DFT-PBE gives TiTaNi2Si4 in P2/m a formation energy from the elements of -0.42 eV atom⁻¹. PBE+D3(BJ) gives AuIn2Bi2 in I4mm a formation energy from the elements of 0.00 eV atom⁻¹. DFT-PBEsol gives La3FeAl2O9 in P4/mmm (remark: doubtful: it includes the strain energy of another functional's geometry) a formation energy from the elements of -3.11 eV atom⁻¹. WC gives ordered Ta0.5Nb0.5Mo2 in F-43m (remark: doubtful: it includes the strain energy of another functional's geometry) a formation energy from the elements of 0.07 eV atom⁻¹. SevenNet-0 (machine-learned potential) predicts that BaZrO2F2 in R3m has a formation energy from the elements of -3.35 eV atom⁻¹. PET-OMAD-S (machine-learned potential) predicts that ordered CsTa0.5Nb0.5S3 in Fm-3m has a formation energy from the elements of -1.07 eV atom⁻¹. DFT-PBEsol gives Ta2AlGe in Immm (remark: doubtful: it includes the strain energy of another functional's geometry) a formation energy from the elements of -0.13 eV atom⁻¹. PET-OMAD-S+D3(BJ) (machine-learned potential) predicts that Ga2Al4AsPSb4 in P3m1 has a formation energy from the elements of -0.13 eV atom⁻¹. DFT (LDA) gives boron nitride in Fmm2 a formation energy from the elements of -1.53 eV atom⁻¹. As measured, BN (hexagonal, P63/mmc) has a formation enthalpy of -254.4 kJ/mol (298 K). PET-MAD-S 1.6 (machine-learned potential) predicts that YInSnMoS8 in I-4m2 has a formation energy from the elements of -0.75 eV atom⁻¹. DFT-PBEsol gives ordered In0.8Al0.2N in R3m a formation energy from the elements of -0.24 eV atom⁻¹. PET-OMat-S (machine-learned potential) predicts that a 2D slab of ferrous chloride has a formation energy from the elements of -0.90 eV atom⁻¹.